Computed values

Q: What does r2SCAN on r2SCAN+rVV10 geometries give for a surface Ru atom (bonded to 9 Ru, and to Cl of the adsorbate; level with the adsorbate-free surface's top heavy atom; one of 8 alike) beside the adsorbed product of the step TiCl2* → TiCl* + Cl* (earlier: TiCl4 dissociates at its bond to Cl, then the fragment gives Cl to the face) on bare Ru(0001) slab (coverage 0.99 per nm²) (remark: the product may have lower forms)?
A: The Bader charge of Ru (ground state) is 0.07 e, the Bader charge of Ru (with the core hole, counting its charge) is -0.21 e and the range of the initial-state Ru 3d5/2 shifts over the like atoms (highest less lowest) is 0.10 eV.